First-principles data

Q: What does evGW0@r²SCAN give for GeCl3 [#148] (at 2 GPa)?
A: The calculated energy gap is 6.8 eV.

Task: estimate the WC result for Mg2Ti2Ir2InAl [#115] (+1% biaxial strain in the (001) plane).
Answer: calculated energy gap 0.8 eV

Task: estimate the r2SCAN result for Ba2FeCu3Ga10 [#8] (at 2.5 GPa).
Answer: calculated energy gap 0.0 eV

Q: What does r²SCAN+rVV10 give for V3S2Te4 [#156] (on the lattice of Nb3S2Te4)?
A: The calculated energy gap is 0.0 eV.

Task: estimate the MS0 result for Zr3As4 [#220].
Answer: calculated energy gap 0.0 eV

Q: What does LMBJ give for ZnCdTe2 [#115]?
A: The calculated energy gap is 2.1 eV.

Q: What does HSE06 give for Ge2Ga2S5 [P-3m1] (-2.4% biaxial strain in the (0001) plane)?
A: The calculated energy gap is 0.0 eV.

Q: What does LDA give for C8H7BrO2 [P-1]?
A: The calculated energy gap is 2.3 eV.

Task: estimate the r2SCAN result for Li3UO4 [#65].
Answer: calculated energy gap 0.9 eV

Task: estimate the HSE12 result for TaPt6Pb [#38] (+1% biaxial strain in the (100) plane).
Answer: calculated energy gap 0.0 eV

Q: What does HSE06 give for La3LuBiSb3 [Amm2] (+1.5% biaxial strain in the (001) plane, other dimensions held)?
A: The calculated energy gap is 0.0 eV.

Task: estimate the vdW-DF result for NbRuFeIn [#216].
Answer: calculated energy gap 0.0 eV

Q: What does HISS give for thiourea (CH4N2S) phase VI [#62] (at 6 GPa)?
A: The calculated energy gap is 4.4 eV.

Q: What does r2SCAN give for Sr2HfNiO6 [#123] (-1.5% biaxial strain in the (110) plane)?
A: The calculated energy gap is 0.0 eV.

Task: estimate the AK13 result for ZrCl2 [#42].
Answer: calculated energy gap 1.2 eV

Task: estimate the LDA result for NbMo7 [P4/mmm] (at 5 GPa).
Answer: calculated energy gap 0.0 eV